{"formula": "cesium actinium copper selenide (CsAc2CuSe4)", "sg": "Cmcm", "xc": "r2SCAN+rVV10", "volumetric mass density [g/cm^3]": 6.24, "energy relative to competing phases [meV atom⁻¹]": 10, "atomization energy per atom [eV atom⁻¹]": 4.75}
{"formula": "As1 Be4 K1 Se3", "sg": "Amm2", "xc": "r2SCAN+rVV10", "volumetric mass density [g/cm^3]": 3.34, "energy relative to competing phases [meV atom⁻¹]": 45, "atomization energy per atom [eV atom⁻¹]": 3.85}
{"formula": "hafnium niobium telluride (HfNbTe)", "sg": "P4/nmm", "xc": "PBE", "volumetric mass density [g/cm^3]": 9.08, "energy relative to competing phases [meV atom⁻¹]": -2, "atomization energy per atom [eV atom⁻¹]": 5.73, "Fermi-level density of states [per eV per atom]": 0.75}
{"formula": "calcium nitride fluoride", "sg": "R-3m", "xc": "r2SCAN", "volumetric mass density [g/cm^3]": 3.07, "energy relative to competing phases [meV atom⁻¹]": -70, "atomization energy per atom [eV atom⁻¹]": 4.72}
{"formula": "RbNaIn2Te4", "sg": "I422", "xc": "r2SCAN", "volumetric mass density [g/cm^3]": 5.05, "energy relative to competing phases [meV atom⁻¹]": 20, "atomization energy per atom [eV atom⁻¹]": 2.77}
{"formula": "phosphonium bromide", "sg": "P4/nmm", "xc": "r2SCAN+D4", "volumetric mass density [g/cm^3]": 2.48, "energy relative to competing phases [meV atom⁻¹]": -120, "experimental value": "density = 2.292 g/cm³ (288 K, buoyancy)"}
{"formula": "manganese ruthenium oxide (MnRuO3)", "sg": "R-3", "xc": "r2SCAN+U", "volumetric mass density [g/cm^3]": 6.23, "Fermi-level density of states [per eV per atom]": 0.442}
{"formula": "PdPt2I6", "sg": "P-1", "xc": "r2SCAN+rVV10", "volumetric mass density [g/cm^3]": 7.17, "energy relative to competing phases [meV atom⁻¹]": 22, "atomization energy per atom [eV atom⁻¹]": 3.00}
{"formula": "ordered RbLuTe0.5S1.5", "sg": "R3m", "xc": "r2SCAN+rVV10", "volumetric mass density [g/cm^3]": 5.54, "energy relative to competing phases [meV atom⁻¹]": 33, "atomization energy per atom [eV atom⁻¹]": 4.78}
{"formula": "cesium rubidium telluride (CsRbTe)", "sg": "F-43m", "xc": "PBE", "volumetric mass density [g/cm^3]": 3.35, "energy relative to competing phases [meV atom⁻¹]": 8, "atomization energy per atom [eV atom⁻¹]": 2.32}
{"formula": "cesium zinc chloride (Cs3ZnCl5)", "sg": "I4/mcm", "xc": "r2SCAN+rVV10", "volumetric mass density [g/cm^3]": 3.58, "energy relative to competing phases [meV atom⁻¹]": -2, "atomization energy per atom [eV atom⁻¹]": 3.29}
{"formula": "sodium praseodymium technetium oxide (NaPrTc2O6)", "sg": "Pmn21", "xc": "r2SCAN", "volumetric mass density [g/cm^3]": 6.40, "energy relative to competing phases [meV atom⁻¹]": -23}
{"formula": "Tl7Fe2F11", "sg": "Pm", "xc": "PBEsol", "volumetric mass density [g/cm^3]": 8.11}
{"formula": "nickel manganese molybdenum oxide (NiMn2MoO6)", "sg": "R3", "xc": "r2SCAN+U", "volumetric mass density [g/cm^3]": 5.44}
{"formula": "CsB3S5", "sg": "C2", "xc": "PBE", "volumetric mass density [g/cm^3]": 2.41, "energy relative to competing phases [meV atom⁻¹]": 6, "atomization energy per atom [eV atom⁻¹]": 4.50}
{"formula": "cesium potassium zinc telluride (CsKZnTe2)", "sg": "I4mm", "xc": "r2SCAN", "volumetric mass density [g/cm^3]": 3.24, "energy relative to competing phases [meV atom⁻¹]": 150, "atomization energy per atom [eV atom⁻¹]": 2.43}
{"formula": "manganese chromium sulfide (Mn3Cr2S8)", "sg": "Imm2", "xc": "r2SCAN", "volumetric mass density [g/cm^3]": 3.55, "energy relative to competing phases [meV atom⁻¹]": 20, "atomization energy per atom [eV atom⁻¹]": 4.04, "Fermi-level density of states [per eV per atom]": 0.02}
{"formula": "Ta2BAs2", "sg": "P-3m1", "xc": "r2SCAN+rVV10", "volumetric mass density [g/cm^3]": 10.10, "energy relative to competing phases [meV atom⁻¹]": 292, "atomization energy per atom [eV atom⁻¹]": 6.23, "Fermi-level density of states [per eV per atom]": 0.43}
{"formula": "barium cobalt indium oxide (Ba2CoInO5)", "sg": "Imma", "xc": "r2SCAN+U", "volumetric mass density [g/cm^3]": 6.21, "energy relative to competing phases [meV atom⁻¹]": -50}
{"formula": "Cu1 I1 K1 O5", "sg": "C2/c", "xc": "r2SCAN", "volumetric mass density [g/cm^3]": 4.31, "energy relative to competing phases [meV atom⁻¹]": 66, "atomization energy per atom [eV atom⁻¹]": 3.28}
{"formula": "Cl1 Rh1 Se1", "sg": "P3m1", "xc": "vdW-DF3-opt2", "volumetric mass density [g/cm^3]": 5.89, "energy relative to competing phases [meV atom⁻¹]": -42}
{"formula": "magnesium tantalum oxide (Mg3Ta6O11)", "sg": "P-3m1", "xc": "r2SCAN", "volumetric mass density [g/cm^3]": 9.38, "energy relative to competing phases [meV atom⁻¹]": 2, "atomization energy per atom [eV atom⁻¹]": 6.89}
{"formula": "Cs3 O3 Sb1", "sg": "P213", "xc": "r2SCAN+rVV10", "volumetric mass density [g/cm^3]": 5.04, "energy relative to competing phases [meV atom⁻¹]": -109, "atomization energy per atom [eV atom⁻¹]": 3.66}
{"formula": "scandium tantalum nitride (ScTaN2)", "sg": "P63/mmc", "xc": "PBE", "volumetric mass density [g/cm^3]": 9.72, "energy relative to competing phases [meV atom⁻¹]": -103, "atomization energy per atom [eV atom⁻¹]": 7.34, "Fermi-level density of states [per eV per atom]": 0.01}
{"formula": "HfZrIr intermetallic", "sg": "Pnma", "xc": "r2SCAN", "volumetric mass density [g/cm^3]": 12.65, "energy relative to competing phases [meV atom⁻¹]": -15, "atomization energy per atom [eV atom⁻¹]": 7.20, "Fermi-level density of states [per eV per atom]": 0.72}
{"formula": "inverse spinel NiFe2O4", "sg": "Imma", "xc": "PBE+U", "volumetric mass density [g/cm^3]": 5.15, "experimental value": "NiFe2O4 (spinel, Fd-3m): density = 5.37 g/cm³ (X-ray density)"}
{"formula": "magnesium cobalt phosphide (MgCo6P4)", "sg": "P-6m2", "xc": "PBE", "volumetric mass density [g/cm^3]": 6.65, "atomization energy per atom [eV atom⁻¹]": 4.78, "Fermi-level density of states [per eV per atom]": 0.67}
{"formula": "RbCrCl3", "sg": "C2/c", "xc": "r2SCAN+U", "volumetric mass density [g/cm^3]": 2.98, "energy relative to competing phases [meV atom⁻¹]": -10}
{"formula": "Br2 H2 Si1", "sg": "Cmc21", "xc": "r2SCAN+D4", "volumetric mass density [g/cm^3]": 2.42, "energy relative to competing phases [meV atom⁻¹]": 14}
{"formula": "magnesium manganite", "sg": "I41/amd", "xc": "r2SCAN+U", "volumetric mass density [g/cm^3]": 4.30, "energy relative to competing phases [meV atom⁻¹]": -5}
{"formula": "BaGa2Ge2", "sg": "Cmcm", "xc": "r2SCAN", "volumetric mass density [g/cm^3]": 5.80, "atomization energy per atom [eV atom⁻¹]": 3.56, "Fermi-level density of states [per eV per atom]": 0.111}
{"formula": "Br2 Cd1 O2 Pb2", "sg": "Cmc21", "xc": "r2SCAN+rVV10", "volumetric mass density [g/cm^3]": 7.10, "energy relative to competing phases [meV atom⁻¹]": 18, "atomization energy per atom [eV atom⁻¹]": 3.57}